Simulation summary

grandidierite (MgAl3SiO6(BO3)) | r2SCAN | me* 0.51 mₑ